We ran PBEsol ΔSCF on r2SCAN geometries on a H interstitial adjacent to interstitial O (H(i)–O(i)) in monoclinic hafnium oxide (charge +1, on the O site with 3 Hf at 2.04 to 2.14 Å, atom: Hf with 8 O at 2.05 to 2.30 Å, 2.1 Å from the defect) (remark: such values missed their lab check, which had only other elements; the frozen core may make Hf's shifts 10 to 20% too large) and found that its change in hafnium 4f binding energy from its perfect-crystal value is 0.38 eV.
We ran HSE06 ΔSCF on a Hf atom (bonded to 6 O at 1.90 to 2.28 Å; 2.0 Å from the defect's centre; 0.4 Å into the amorphous HfO2 from the interface) at an O vacancy (charge +2; 0.5 Å into the amorphous Al2O3 from the interface) in a stack of a-HfO2 on a-Al2O3 (remark: atoms' shifts narrowly missed their lab check; one small model of the interface; includes a wider rearrangement of the stack; the frozen core made Hf's shifts 21% too large in test molecules) and found that its ΔBE(Hf 4f) vs. the interior mean of defect-free amorphous HfO2 is 0.64 eV.
When a Hf atom (bonded to 6 O at 2.05 to 2.19 Å; 3.0 Å from the defect's centre; 2.9 Å into the amorphous HfO2 from the electrode's outer plane) at an N vacancy (in the electrode's outer plane) in a stack of amorphous HfO2 film with TiN(001) top and bottom electrodes and 5.2 × 10¹⁴ cm⁻² of extra oxygen is calculated with r2SCAN ΔSCF (remark: atoms' shifts narrowly missed their lab check; one small model of the interface; the stack has a lower, rebuilt form; atoms move off their sites; the frozen core made Hf's shifts 21% too large in test molecules), the Hf 4f core-level shift relative to the same atom in the defect-free structure is -0.04 eV.
When a Hf atom (bonded to 6 O at 1.99 to 2.23 Å; 0.4 Å into the amorphous SiO2 from the SiO2/HfO2 interface nearest the channel's lower face) in a stack of Si(001)/SiO2/HfO2 structure with aluminum incorporated in the gate dielectric is calculated with HSE06 ΔSCF (remark: atoms' shifts narrowly missed their lab check; one small model of the interface; a final state kept from drawing electrons into an empty level; the frozen core made Hf's shifts 21% too large in test molecules; includes this model's interface dipole), the ΔBE(Hf 4f) vs. the amorphous HfO2 interior mean is 0.14 eV.
When a Hf atom (bonded to 7 O at 2.01 to 2.30 Å; 5.2 Å into the amorphous HfO2 from the electrode's outer plane) in a stack of amorphous HfO2 sandwiched between two Ru(0001) electrodes is calculated with r2SCAN ΔSCF (remark: atoms' shifts narrowly missed their lab check; one small model of the interface; the stack has a lower, rebuilt form; the shift's zero is unsure by a few tenths of an eV; the frozen core made Hf's shifts 21% too large in test molecules), the ΔEB(Hf 4f) relative to the a-HfO2 average taken 3–5.5 Å from the metal electrode is -0.39 eV.
When a H interstitial adjacent to a H interstitial (H(i)–H(i)) in HfZrO4 (HZO) (space group Pc, No. 7) (polar orthorhombic phase, Hf and Zr in alternate (001) planes, charge -2, atom: Hf with 1 H at 2.02 Å and 7 O at 2.06 to 2.26 Å, 2.0 Å from the defect) is calculated with PBEsol ΔSCF on r2SCAN geometries (remark: such values missed their lab check, which had only other elements; the frozen core may make Hf's shifts 10 to 20% too large), the change in hafnium 4f binding energy from its perfect-crystal value is -0.56 eV.
We ran r2SCAN ΔSCF on HSE06 geometries on a Hf atom (bonded to 6 O at 2.00 to 2.20 Å; 1.9 Å into the amorphous HfO2 from the interface at the Ga face (0001) of GaN) in a stack of HfO2-on-GaN heterostructure with (0001) substrate orientation (remark: atoms' shifts narrowly missed their lab check; one small model of the interface; the frozen core made Hf's shifts 21% too large in test molecules) and found that its ΔBE(Hf 4f) vs. the amorphous HfO2 interior mean is -0.01 eV.
When a Hf atom (bonded to 6 O at 2.02 to 2.46 Å; 2.1 Å from the defect's centre; 2.0 Å into the amorphous HfO2 from the interface) at an O dangling bond (backed by one Hf) (charge -1; 2.0 Å into the amorphous HfO2 from the interface) in a stack of a-HfO2 on monolayer MoS2 is calculated with r2SCAN ΔSCF on HSE06+D3(BJ) geometries (remark: atoms' shifts narrowly missed their lab check; one small model of the interface; the frozen core made Hf's shifts 21% too large in test molecules), the Hf 4f core-level shift relative to the same atom in the defect-free structure is -0.19 eV.
When a Hf atom (bonded to 6 O at 1.94 to 2.19 Å; 0.2 Å into the amorphous HfO2 from the interface) in a stack of amorphous HfO2 on amorphous SiO2 is calculated with r2SCAN ΔSCF on HSE06 geometries (remark: atoms' shifts narrowly missed their lab check; one small model of the interface; the frozen core made Hf's shifts 21% too large in test molecules), the ΔBE(Hf 4f) vs. the amorphous HfO2 interior mean is -0.08 eV.
When a Hf atom (bonded to 6 O at 1.98 to 2.17 Å; 2.2 Å into the amorphous HfO2 from the interface) in a stack of HfO2/Si(001) interface is calculated with PBEsol ΔSCF on HSE06 geometries (remark: atoms' shifts narrowly missed their lab check; one small model of the interface; the frozen core made Hf's shifts 21% too large in test molecules), the ΔBE(Hf 4f) vs. the amorphous HfO2 interior mean is -0.20 eV, the initial-state Hf 4f core-level shift with respect to the average line position inside the a-HfO2 is -0.11 eV and the total minus initial-state Hf 4f core-level shift (both relative to the mean line inside the amorphous HfO2) is -0.09 eV.
We ran PBEsol ΔSCF on HSE06 geometries on a Hf atom (bonded to 6 O at 1.95 to 2.39 Å and 1 H at 1.97 Å; bonded to the added H; 1.4 Å into the orthorhombic Hf0.5Zr0.5O2 from the interface) at interstitial H (charge -1; 1.1 Å into the orthorhombic Hf0.5Zr0.5O2 from the interface) in a stack of orthorhombic Hf0.5Zr0.5O2(100) on amorphous SiO2 (remark: atoms' shifts narrowly missed their lab check; one small model of the interface; the alloy is an ordered stand-in; the frozen core made Hf's shifts 21% too large in test molecules) and found that its Hf 4f core-level shift relative to the same atom in the defect-free structure is -0.40 eV, its initial-state component of the Hf 4f CLS vs. the same atom in the defect-free cell is -0.30 eV and its final-state (screening) contribution to the Hf 4f binding energy shift relative to the same atom in the defect-free structure is -0.10 eV.
We ran HSE06 ΔSCF on a Hf atom (bonded to 7 O at 2.03 to 2.22 Å; 2.1 Å from the defect's centre; 6.1 Å into the amorphous HfO2 from the interface) at an O vacancy (charge +2; 4.4 Å into the amorphous HfO2 from the interface) in a stack of a-HfO2 on a-In3GaZn2O8 (remark: atoms' shifts narrowly missed their lab check; one small model of the interface; includes a wider rearrangement of the stack; atoms move off their sites; the defect has rebonded away from its first site; the frozen core made Hf's shifts 21% too large in test molecules) and found that its ΔBE(Hf 4f) vs. the interior mean of defect-free amorphous HfO2 is 0.26 eV.
When Hf substituting for In adjacent to Li substituting for Zn (Hf(In)–Li(Zn)) in InGaZnO4 (IGZO) (space group P2/m, No. 10) (Ga and Zn ordered in rows, charge 0, on the In site with 6 O at 2.17 to 2.23 Å, atom: Hf with 7 O at 2.03 to 2.35 Å, part of the defect) is calculated with r2SCAN ΔSCF (remark: such values missed their lab check, which had only other elements; the frozen core may make Hf's shifts 10 to 20% too large), the Hf 4f core-level shift with respect to Hf_Ga in the +1 charge state is -0.07 eV, the Hf 4f BE shift due to initial-state effects, relative to the Hf-on-Ga defect at q = +1 is -0.01 eV and the final-state relaxation contribution to the Hf 4f BE shift (reference: Hf on the Ga sublattice at charge +1) is -0.06 eV.
We ran r2SCAN ΔSCF on a Hf atom (bonded to 6 O at 2.07 to 2.45 Å and 1 C at 2.12 Å; bonded to the added C; 2.8 Å into the orthorhombic Hf0.5Zr0.5O2 from the electrode's outer plane that the polarization points towards) at interstitial C (1.4 Å outside the electrode's outer plane that the polarization points towards) in a stack of o-phase Hf0.5Zr0.5O2 MIM stack (TiN(111) electrodes, O excess of 5.6 atoms nm⁻²) (remark: atoms' shifts narrowly missed their lab check; one small model of the interface; the oxide has a head-to-head domain wall; includes a wider rearrangement of the stack; without the defect, a final state screened by an electron from the metal, up to 1 eV under the poorly screened one; a final state screened by an electron from the metal, up to 1 eV under the poorly screened one; the frozen core made Hf's shifts 21% too large in test molecules) and found that its Hf 4f core-level shift relative to the same atom in the defect-free structure is -0.82 eV.
When Hf substituting for Al (Hf(Al)) in α-alumina (space group R-3c, No. 167) (charge -1, atom: Hf with 6 O at 2.03 to 2.22 Å, part of the defect) is calculated with HSE06 ΔSCF on r2SCAN geometries (remark: such values missed their lab check, which had only other elements; the frozen core may make Hf's shifts 10 to 20% too large), the Hf 4f core-level shift with respect to Hf_Al in the +1 charge state is -2.96 eV.
When F on O's site next to Hf on Si's site in α-quartz SiO2 (space group P3221) (charge +1, atom: Hf with 6 O at 1.89 to 2.84 Å, part of the defect) is calculated with PBEsol ΔSCF on r2SCAN geometries (remark: such values missed their lab check, which had only other elements; the frozen core may make Hf's shifts 10 to 20% too large), the Hf 4f core-level shift with respect to Hf_Si in the 0 charge state is 1.52 eV.
We ran r2SCAN ΔSCF on HSE06 geometries on a Hf atom (bonded to 7 O at 2.08 to 2.33 Å; 5.7 Å into the amorphous HfO2 from the interface) in a stack of amorphous HfO2 on amorphous InGaZnO4 (remark: atoms' shifts narrowly missed their lab check; one small model of the interface; the frozen core made Hf's shifts 21% too large in test molecules) and found that its ΔBE(Hf 4f) vs. the amorphous HfO2 interior mean is 0.18 eV.
When a Hf atom (bonded to 1 F at 1.91 Å and 7 O at 2.06 to 2.66 Å; bonded to the added F; 2.7 Å into the amorphous HfO2 from the interface) at an O dangling bond (backed by one Hf) with F in place of the O (charge 0; 1.3 Å into the amorphous HfO2 from the interface) in a stack of a-HfO2 on monolayer WSe2 is calculated with r2SCAN ΔSCF on HSE06+D3(BJ) geometries (remark: atoms' shifts narrowly missed their lab check; one small model of the interface; the frozen core made Hf's shifts 21% too large in test molecules), the ΔBE(Hf 4f) vs. the interior mean of defect-free amorphous HfO2 is 0.14 eV.
We ran r2SCAN ΔSCF on HSE06 geometries on a Hf atom (bonded to 6 O at 1.94 to 2.29 Å; 5.6 Å into the amorphous HfO2 from the interface) in a stack of HfO2 on In-terminated InAs(001) (remark: atoms' shifts narrowly missed their lab check; one small model of the interface; the frozen core made Hf's shifts 21% too large in test molecules) and found that its ΔBE(Hf 4f) vs. the amorphous HfO2 interior mean is -0.35 eV.